First-principles data

Q: What does r2SCAN+D3(BJ) give for a neutral P vacancy (site 3 of 3) in In4P3Sb [R3m] (32-atom cell, from the pure elements)?
A: The formation energy is 2.12 eV.

Task: estimate the HSE06 result for the point defect Sb$_\text{P}^{0}$ in GaB$_4$P$_4$Sb [#82] (30-atom supercell, referenced to the pure elements) (remark: doubtful: it includes the strain energy of another functional's geometry).
Answer: formation energy 1.94 eV

Task: estimate the PBEsol result for the point defect Cd$_\text{i}^{0}$ in Cd$_5$ZnSTe$_5$ [#25] (24-atom supercell, referenced to the pure elements) (remark: doubtful).
Answer: formation energy 1.67 eV

Q: What does HSE06 give for a neutral C vacancy in Nb4MoCN4 [P3m1] (40-atom cell, from the pure elements) (remark: doubtful: it includes the strain energy of another functional's geometry)?
A: The formation energy is 3.17 eV.

Task: estimate the HSE06 result for a neutral In interstitial in In3Al2NP4 [Cm] (30-atom cell, from the pure elements) (remark: doubtful: it includes the strain energy of another functional's geometry).
Answer: formation energy 3.61 eV

Task: estimate the r2SCAN result for the point defect P$_\text{Sb}^{0}$ (site 1 of 4) in In$_2$Al$_3$PSb$_4$ [#44] (50-atom supercell, referenced to the pure elements).
Answer: formation energy -0.33 eV

Q: What does r2SCAN give for a neutral Ga vacancy (site 1 of 2) in InGa3P2As2 [Amm2] (32-atom cell, from the pure elements) (remark: doubtful)?
A: The formation energy is 3.94 eV.

Task: estimate the PBEsol result for the point defect C$_\text{i}^{0}$ in TaPd$_6$Zn [#123] (32-atom supercell, referenced to the pure elements).
Answer: formation energy 1.61 eV

Q: What does vdW-DF-cx give for the point defect Rb$_\text{i}^{0}$ in Rb$_2$PdH$_6$ [#225] (36-atom supercell, referenced to the pure elements) (remark: doubtful: it includes the strain energy of another functional's geometry)?
A: The formation energy is 0.29 eV.

Q: What does r2SCAN give for a neutral S vacancy in Zn3STe2 [P63mc] (36-atom cell, from the pure elements)?
A: The formation energy is 3.38 eV.

Q: What does HSE06 give for a neutral P vacancy (site 1 of 3) in Ga5AlN3P3 [Cm] (36-atom cell, from the pure elements) (remark: doubtful: it includes the strain energy of another functional's geometry)?
A: The formation energy is 2.84 eV.

Task: estimate the HSE06 result for the point defect V$_\text{Ga}^{0}$ (site 3 of 3) in Ga$_3$Al$_4$P$_4$As$_3$ [#160] (42-atom supercell, referenced to the pure elements) (remark: doubtful: it includes the strain energy of another functional's geometry).
Answer: formation energy 4.49 eV

Task: estimate the r2SCAN+SOC result for the point defect V$_\text{Cs}^{0}$ in Cs$_4$CaF$_5$ [#87] (30-atom supercell, referenced to the pure elements) (remark: doubtful: it includes the strain energy of another functional's geometry).
Answer: formation energy 0.39 eV

Q: What does r2SCAN give for the point defect v$_\text{B}^{0}$ in V$_5$GaB$_2$ [#140] (32-atom supercell, referenced to the pure elements)?
A: The formation energy is 3.60 eV.

Q: What does PBEsol give for a neutral Ti-on-Ga antisite in Ti3Ga [Pm-3n] (32-atom cell, Ti-rich)?
A: The formation energy is 0.36 eV.

Task: estimate the r2SCAN+rVV10+SOC result for a neutral Ge interstitial in BaGaGeH [P3m1] (36-atom cell, from the pure elements) (remark: doubtful: it includes the strain energy of another functional's geometry).
Answer: formation energy 3.82 eV

Q: What does r2SCAN give for the point defect Cu$_\text{Hf}^{0}$ (6-fold site) in Hf$_3$Cu$_4$Si$_4$ [#12] (33-atom supercell, referenced to the pure elements)?
A: The formation energy is 2.72 eV.

Task: estimate the PET-OMat-S (machine-learned potential) result for a neutral Si vacancy in Fe5Al4Si [P4/mmm] (40-atom cell, from the pure elements).
Answer: formation energy 3.17 eV

Q: What does r2SCAN give for the point defect V$_\text{As}^{0}$ in Rb$_2$KAs [#194] (32-atom supercell, referenced to the pure elements)?
A: The formation energy is 2.95 eV.

Task: estimate the r2SCAN result for the point defect Pb$_\text{Br}^{0}$ (site 2 of 3) in Pb$_2$SnBr$_6$ [#166] (36-atom supercell, referenced to the pure elements) (remark: doubtful: it includes the strain energy of another functional's geometry).
Answer: formation energy 3.69 eV

Q: What does HSE06 give for a neutral P-on-As antisite (site 2 of 2) in Ga3PAs2 [C2221] (24-atom cell, from the pure elements) (remark: doubtful: it includes the strain energy of another functional's geometry)?
A: The formation energy is -0.08 eV.

Q: What does SOGGA give for a neutral Co-on-Pt antisite in TiCo2Pt [P4/mmm] (32-atom cell, from the pure elements) (remark: doubtful: it includes the strain energy of another functional's geometry)?
A: The formation energy is 1.35 eV.

Q: What does PBEsol give for the point defect Lu$_\text{Pb}^{0}$ in LuPb$_2$SbO$_6$ [#12] (30-atom supercell, referenced to the pure elements)?
A: The formation energy is -3.52 eV.

Task: estimate the r2SCAN result for the point defect V$_\text{Zr}^{0}$ (site 2 of 2) in Zr$_4$C$_2$SbAs [#187] (32-atom supercell, referenced to the pure elements).
Answer: formation energy 4.12 eV

Task: estimate the PBEsol result for the point defect V$_\text{Al}^{0}$ (site 2 of 2) in Sc$_4$Al$_3$N$_7$ [#12] (42-atom supercell, referenced to the pure elements) (remark: doubtful).
Answer: formation energy 8.00 eV

Task: estimate the r2SCAN+SOC result for the point defect Ta$_\text{i}^{0}$ in VTaCSi [#164] (32-atom supercell, referenced to the pure elements).
Answer: formation energy 2.75 eV

Q: What does PET-MAD-S 1.6 (machine-learned potential) give for the point defect W$_\text{Ru}^{0}$ in NbWRuCo$_5$ [#25] (32-atom supercell, referenced to the pure elements)?
A: The formation energy is 0.75 eV.

Q: What does PET-OMat-S (machine-learned potential) give for the point defect H$_\text{i}^{0}$ in AgHg$_2$InSe$_4$ [#121] (32-atom supercell, referenced to the pure elements)?
A: The formation energy is 0.60 eV.

Q: What does SevenNet-0 (machine-learned potential) give for the point defect V$_\text{O}^{0}$ (site 1 of 4) in UCu$_2$P$_2$O$_{10}$ [#12] (30-atom supercell, referenced to the pure elements)?
A: The formation energy is 3.14 eV.

Task: estimate the AM05 result for the point defect V$_\text{Zn}^{0}$ (site 8 of 8) in Zn$_8$S$_3$Te$_5$ [#6] (32-atom supercell, referenced to the pure elements) (remark: doubtful: it includes the strain energy of another functional's geometry).
Answer: formation energy 2.01 eV

Task: estimate the PBEsol result for the point defect V$_\text{Fe}^{0}$ (site 6 of 6) in MnFe$_{14}$Ge [#65] (32-atom supercell, referenced to the pure elements).
Answer: formation energy 1.95 eV

Q: What does rev-vdW-DF2 give for the point defect H$_\text{i}^{0}$ in La$_2$TiIr$_3$Si$_4$ [#115] (30-atom supercell, referenced to the pure elements) (remark: doubtful: it includes the strain energy of another functional's geometry)?
A: The formation energy is 0.09 eV.